Calculated properties

NiCp(NO) adsorbed on Ni(111) | rev-vdW-DF2 | zero-point energy change on adsorption: -0.02 eV | net Bader charge on the adsorbate: -0.47 e | work function change on adsorption (one adsorbate per 0.85 nm²): -0.91 eV | highest harmonic wavenumber of the adsorbate: 3156 cm-1
CH3NHCH2CH2N(CH3)CH3 adsorbate on the Ni/Si-terminated NiSi(111) facet | rev-vdW-DF2 | zero-point energy change on adsorption: 0.11 eV | net Bader charge on the adsorbate: -0.06 e | work function change on adsorption (one adsorbate per 1.16 nm²): -1.92 eV | highest harmonic wavenumber of the adsorbate: 3152 cm-1
SiH2I2 on Si-terminated tetragonal WSi2(112) | rev-vdW-DF2 | zero-point energy change on adsorption: 0.01 eV | net Bader charge on the adsorbate: 0.06 e | work function change on adsorption (one adsorbate per 1.24 nm²): -0.44 eV | highest harmonic wavenumber of the adsorbate: 2188 cm-1
CH2NH on the silicon-terminated PtSi(011) surface, Miller index referred to axes b < a < c | rev-vdW-DF2 | zero-point energy change on adsorption: 0.07 eV | net Bader charge on the adsorbate: -1.23 e | work function change on adsorption (one adsorbate per 1.58 nm²): -0.40 eV | highest harmonic wavenumber of the adsorbate: 3460 cm-1
AlCl adsorbed on Mo(110) | rev-vdW-DF2 (remark: some starts fell apart, so it may be short-lived) | zero-point energy change on adsorption: 0.04 eV | net Bader charge on the adsorbate: 0.31 e | work function change on adsorption (one adsorbate per 1.12 nm²): 0.49 eV | highest harmonic wavenumber of the adsorbate: 539 cm-1
atomic F adsorbed on Si/Ti-terminated C54-TiSi2(131) (axes a < b < c) | rev-vdW-DF2 | zero-point energy change on adsorption: 0.05 eV | net Bader charge on the adsorbate: -0.65 e | work function change on adsorption (one adsorbate per 1.11 nm²): 0.50 eV | highest harmonic wavenumber of the adsorbate: 565 cm-1
AlH2I adsorbate on the Al/Co-terminated CoAl(110) facet | rev-vdW-DF2 (remark: some starts fell apart, so it may be short-lived) | zero-point energy change on adsorption: 0 eV | net Bader charge on the adsorbate: 0.34 e | work function change on adsorption (one adsorbate per 0.91 nm²): 0.04 eV | highest harmonic wavenumber of the adsorbate: 1775 cm-1
adsorbed SiHI3 on the Ru/Si-terminated (110) surface of CsCl-type RuSi | rev-vdW-DF2 | zero-point energy change on adsorption: 0 eV | net Bader charge on the adsorbate: 0.11 e | work function change on adsorption (one adsorbate per 0.97 nm²): -1.02 eV | highest harmonic wavenumber of the adsorbate: 2139 cm-1
HCOOH/W(110) | rev-vdW-DF2 | zero-point energy change on adsorption: 0.01 eV | net Bader charge on the adsorbate: -1.03 e | work function change on adsorption (one adsorbate per 1.14 nm²): -0.49 eV | highest harmonic wavenumber of the adsorbate: 3496 cm-1
SiCl3I adsorbed on Si-terminated tetragonal MoSi2(112) | rev-vdW-DF2 | zero-point energy change on adsorption: 0.02 eV | net Bader charge on the adsorbate: -0.04 e | work function change on adsorption (one adsorbate per 1.24 nm²): -0.04 eV | highest harmonic wavenumber of the adsorbate: 575 cm-1
IrF5 on the silicon-terminated IrSi(011) surface, Miller index referred to axes b < a < c | rev-vdW-DF2 (remark: some starts fell apart, so it may be short-lived) | zero-point energy change on adsorption: 0.01 eV | net Bader charge on the adsorbate: -1.86 e | work function change on adsorption (one adsorbate per 1.57 nm²): 1.07 eV | highest harmonic wavenumber of the adsorbate: 556 cm-1
HCN adsorbate on the Al/Ni-terminated NiAl(110) facet | rev-vdW-DF2 | zero-point energy change on adsorption: 0.05 eV | net Bader charge on the adsorbate: -1.54 e | work function change on adsorption (one adsorbate per 0.94 nm²): -0.24 eV | highest harmonic wavenumber of the adsorbate: 2913 cm-1
CH3OH/Ru(0001) | rev-vdW-DF2 | zero-point energy change on adsorption: 0.04 eV | net Bader charge on the adsorbate: 0.02 e | work function change on adsorption (one adsorbate per 1.02 nm²): -0.78 eV | highest harmonic wavenumber of the adsorbate: 3521 cm-1
SiHI3 adsorbed on Si-terminated Mo3Si(110) | rev-vdW-DF2 | zero-point energy change on adsorption: -0.01 eV | net Bader charge on the adsorbate: -0.59 e | work function change on adsorption (one adsorbate per 1.35 nm²): 0.07 eV | highest harmonic wavenumber of the adsorbate: 2076 cm-1
atomic Cl adsorbed on Si-terminated MnP-type RhSi(011) (axes b < a < c) | rev-vdW-DF2 | zero-point energy change on adsorption: 0.03 eV | net Bader charge on the adsorbate: -0.73 e | work function change on adsorption (one adsorbate per 1.58 nm²): 0.24 eV | highest harmonic wavenumber of the adsorbate: 320 cm-1
SiF3I adsorbate on the Co/Si-terminated CoSi(100) facet | rev-vdW-DF2 | zero-point energy change on adsorption: 0.01 eV | net Bader charge on the adsorbate: 0.03 e | work function change on adsorption (one adsorbate per 1.17 nm²): -0.22 eV | highest harmonic wavenumber of the adsorbate: 946 cm-1
SiF3I on Si-terminated NiSi2(111) | rev-vdW-DF2 | zero-point energy change on adsorption: 0.02 eV | net Bader charge on the adsorbate: -0.03 e | work function change on adsorption (one adsorbate per 1.15 nm²): 0.00 eV | highest harmonic wavenumber of the adsorbate: 944 cm-1
Al(C2H5)2Br adsorbate on the Al/Sc-terminated Al3Sc(111) facet | rev-vdW-DF2 (remark: some starts fell apart, so it may be short-lived) | zero-point energy change on adsorption: -0.03 eV | net Bader charge on the adsorbate: -0.47 e | work function change on adsorption (one adsorbate per 1.16 nm²): -0.01 eV | highest harmonic wavenumber of the adsorbate: 2987 cm-1
Al(CH3)2F/Rh(111) | rev-vdW-DF2 (remark: some starts fell apart, so it may be short-lived) | zero-point energy change on adsorption: 0.01 eV | net Bader charge on the adsorbate: 0.73 e | work function change on adsorption (one adsorbate per 1.01 nm²): -0.14 eV | highest harmonic wavenumber of the adsorbate: 3005 cm-1
SiF3I adsorbate on Ni-terminated δ-Ni2Si(100) (lattice axes b < a < c) | rev-vdW-DF2 | zero-point energy change on adsorption: 0.01 eV | net Bader charge on the adsorbate: 0.05 e | work function change on adsorption (one adsorbate per 1.05 nm²): -0.48 eV | highest harmonic wavenumber of the adsorbate: 954 cm-1
SiCl2/Ir(111) | rev-vdW-DF2 | zero-point energy change on adsorption: 0.05 eV | net Bader charge on the adsorbate: 0.72 e | work function change on adsorption (one adsorbate per 1.03 nm²): -0.14 eV | highest harmonic wavenumber of the adsorbate: 577 cm-1
CH3CH(CH3)NCHCH3 on Si-terminated CoSi2(111) | rev-vdW-DF2 | zero-point energy change on adsorption: 0.06 eV | net Bader charge on the adsorbate: -1.15 e | work function change on adsorption (one adsorbate per 1.12 nm²): -0.86 eV | highest harmonic wavenumber of the adsorbate: 3025 cm-1
AlCp adsorbed on Al-terminated θ-CuAl2(001) | rev-vdW-DF2 | zero-point energy change on adsorption: 0.03 eV | net Bader charge on the adsorbate: 0.01 e | work function change on adsorption (one adsorbate per 1.46 nm²): -0.34 eV | highest harmonic wavenumber of the adsorbate: 3154 cm-1
CH3I on Al-terminated Al3Ta(110) | rev-vdW-DF2 | zero-point energy change on adsorption: 0.01 eV | net Bader charge on the adsorbate: -0.04 e | work function change on adsorption (one adsorbate per 1.4 nm²): -0.42 eV | highest harmonic wavenumber of the adsorbate: 3108 cm-1
HfBr4 adsorbed on Si-terminated HfSi(210) (axes b < c < a) | rev-vdW-DF2 | zero-point energy change on adsorption: 0.02 eV | net Bader charge on the adsorbate: -0.59 e | work function change on adsorption (one adsorbate per 1.07 nm²): 0.61 eV | highest harmonic wavenumber of the adsorbate: 222 cm-1
adsorbed HCp on the (110) surface of RhAl terminated by both aluminum and rhodium | rev-vdW-DF2 | zero-point energy change on adsorption: 0.04 eV | net Bader charge on the adsorbate: -0.36 e | work function change on adsorption (one adsorbate per 1.01 nm²): -0.89 eV | highest harmonic wavenumber of the adsorbate: 3089 cm-1
CH3CHCH2 on Si-terminated TaSi2(10-12) | rev-vdW-DF2 | zero-point energy change on adsorption: 0.03 eV | net Bader charge on the adsorbate: -1.21 e | work function change on adsorption (one adsorbate per 1.53 nm²): -0.38 eV | highest harmonic wavenumber of the adsorbate: 2998 cm-1